compound & case & theory & remark & result \\
\hline
reaction N2H4* → 2 NH2* on Ru(0001) precovered with 1.9 chd per nm² & 1.59 nm² cell, chd: 1,3-cyclohexadiene & r2SCAN+rVV10//rev-vdW-DF2 & the same calculation in rev-vdW-DF2 missed its lab check on clean surfaces' barriers; any barrier to entering the layer is left out & energy of the transition state relative to the gas-phase reactant -0.90 eV \\
RhCl(PF3)2* → RhCl(PF3)* + PF3* on Rh(211) precovered with 5.6 Al atoms/nm² & lateral cell area: 1.78 nm² & rev-vdW-DF2 & this method missed its lab check on clean surfaces' barriers & energy of the transition state relative to the gas-phase reactant -3.50 eV \\
reaction Co(iPr-amd)2* → Co(CH3CH(CH3)NC(CH3)NC(CH3)CH3)(iPr-amd)* + H* on Co/Si-terminated CoSi(100) precovered with 10.2 H per nm² & 1.56 nm² cell, iPr-amd: N,N'-diisopropylacetamidinate & optB88-vdW//rev-vdW-DF2 & the same calculation in rev-vdW-DF2 missed its lab check on clean surfaces' barriers; the barrier may be far too high, as the path may not begin at the reactant's lowest pose & energy of the transition state relative to the gas-phase reactant -1.52 eV; energy of the transition state less that on the clean surface, both relative to the gas 2.08 eV \\
bond-breaking step Ir(CH2CHCH2)3* → Ir(CH2CHCH2)2(CH2CHCH)* + hydrogen adatom on iridium (111) with a preadsorbed CH2CHCH2 density of 1.9 nm⁻² & lateral cell area: 1.61 nm² & r2SCAN+rVV10//rev-vdW-DF2 & the same calculation in rev-vdW-DF2 missed its lab check on clean surfaces' barriers; any barrier to entering the layer is left out & energy of the transition state relative to the gas-phase reactant -0.63 eV \\